Crystal	Case	Functional	Remark	Result
IrCl(CO)3 adsorbed on Ir(111) precovered with 21.3 B per nm²	1.03 nm² cell	RPBE//rev-vdW-DF2	the same calculation in rev-vdW-DF2 missed its lab check on clean surfaces; the surface itself rearranges; an adsorbed state may be short-lived; the search may have missed a lower arrangement of the layer	E_ads (negative if bound) -0.68 eV
W((CH3)3CN)2(N(CH3)2)2 adsorbed on Si-terminated tetragonal WSi2(112)	-	rev-vdW-DF2	this method missed its lab check	E_ads (negative if bound) -3.12 eV
SiMe3Cl adsorbed on β-Si3N4(0001) with 6.0 Si-H and 6.0 NH per nm²	0.67 intact molecules per nm²	r2SCAN+rVV10	not checked against measurements	adsorption energy E_ads (negative = exothermic) -0.48 eV
MgCp2 adsorbed on fluorinated rutile TiO2(110), with 5.2 terminal F and 5.2 bridging F per nm²	0.87 intact molecules per nm²	r2SCAN+rVV10	not checked against measurements; partly dissociated, with a bond stretched by over 18%; the gap nearly closes, so it's sensitive to the cell and method; depends on the slab's thickness; the surface is metastable, as it has a lower form	adsorption energy E_ads (negative = exothermic) -1.74 eV
Si2H6 adsorbate on the Si termination of HfSi(210) (axis convention b < c < a)	-	optB88-vdW//rev-vdW-DF2	the same calculation in rev-vdW-DF2 missed its lab check; an adsorbate has partly split	E_ads (negative if bound) -1.92 eV; formation energy ΔEf with respect to gaseous SiH4 and H2 -1.79 eV
O2 adsorbed on bare amorphous HfO2	coverage 0.84 per nm², intact	rev-vdW-DF2//r2SCAN+rVV10	not checked against measurements; one small patch, and a learned potential made the glass	adsorption energy E_ads (negative = exothermic) -0.29 eV
H2* on Al-terminated Ni2Al3(10-11)	-	rev-vdW-DF2	this method missed its lab check	E_ads (negative if bound) -0.05 eV
EtOH adsorbed on bare GaP(110)	coverage 0.80 per nm², intact	ωB97M-V//r2SCAN+rVV10	the same calculation in r2SCAN+rVV10 missed its lab check	adsorption energy E_ads (negative = exothermic) -1.21 eV